Computed values

Task: estimate the HSE06 on r²SCAN geometries result for an O atom (bonded to 1 In and 2 Ga at 1.83 to 2.12 Å) in amorphous InGaZnO4 with a low mass density of 4.75 g cm⁻³ (pristine, quenched model 1) (remark: such values missed their lab check; a learned potential made the glass).
Answer: quadrupole coupling C_Q of ¹⁷O 6.42 MHz